DFT results

With r2SCAN, we obtain for an O atom (bonded to 3 Ga; 2.80 Å from the defect) at an O vacancy (charge 0; the missing O was bonded to 1 In and 2 Ga; nearest metals Ga at 1.3 Å, In at 1.9 Å, Ga at 2.0 Å, Zn at 3.3 Å and Ga at 3.4 Å) in amorphous phase of In-Ga-Zn-O with 1:4:1 cation stoichiometry (remark: such values missed their lab check; a learned potential made the glass) an electric quadrupole coupling constant C_Q of the O-17 nucleus of 4.90 MHz and a quadrupole asymmetry parameter η of 0.72.

Calculations on a short-circuited TiN(111)/Hf₀.₅Zr₀.₅O₂(001)/TiN(111) capacitor with a polar Pca2_1 film and Ti-terminated electrodes (8 cation planes thick, ordered alloy, rock-salt TiN strained to fit the film, single domain, polarization counted from cubic fluorite, with Si in place of all the outermost cations at its top interface, polarized toward the top interface, at the interface that the polarization points toward) with r²SCAN+rVV10 (remark: not checked against measurements; an interface reacted; the film reconstructed here) yield an areal density of contacts between oxygen in the film and titanium in the electrode of 21.5 per nm², a shortest distance from a film oxygen atom to an electrode titanium atom of 1.98 Å, a mean contact distance d(O_film–Ti_electrode) of 2.12 Å, an areal density of contacts between silicon in the film and titanium in the electrode of 18.9 per nm², a shortest distance from a film silicon atom to an electrode titanium atom of 2.47 Å and a mean contact distance d(Si_film–Ti_electrode) of 2.80 Å.